DFT results

formula & symmetry & system & theory & frequency below which phonons contribute 50% of κ$_L$ [cm⁻¹] & frequency below which phonons contribute 90% of κ$_L$ [cm⁻¹] \\
\hline
MgZnO2 & Pna21 & at 300 K & r2SCAN & 69 & 155 \\
O1-CoO$_2$ & P$\bar{3}$m1, #164 & at 300 K & r²SCAN+U+rVV10 & 147 & 320 \\